Calculated properties

formula	system	theory	remark	mean length of the stretching bonds [Å]
OH-terminated amorphous SiO2 (4.1 OH nm⁻²)	band of the antisymmetric C-H stretch of CH3 bonded to N (the higher in wavenumber of 2 such; one mode per cell) at the reacting site after the step O-H* + (O)2Hf(NEtMe)2* → (O)3Hf(NEtMe)* + HNEtMe (earlier: Hf(NEtMe)4 binds at O-H and loses NEtMe as HNEtMe, then the grafted group loses NEtMe as HNEtMe to another O-H), 1.5 nm² per periodic cell	rev-vdW-DF2	one small patch, and a learned potential made the glass; the product may have lower forms	1.101